{"compound": "K4Ta3NbO12", "space_group": "Im-3m, No. 229", "system": "+2% biaxial strain in the (111) plane", "method": "r2SCAN", "cell volume per atom [Å3/atom]": 13.1}